Simulation summary

| Crystal | Method | Shortest bond from adsorbate C to surface Pt [Å] | Shortest bond from adsorbate N to surface Pt [Å] | Longest C-C bond length within the adsorbate [Å] | C-H bond length within the adsorbate [Å] | C-N bond length within the adsorbate [Å] | N-H bond length within the adsorbate [Å] |
|---|---|---|---|---|---|---|---|
| adsorbed CH<sub>3</sub>C(C)NH on Pt(111) | rev-vdW-DF2 | 2.00 | 2.07 | 1.49 | 1.10 | 1.31 | 1.02 |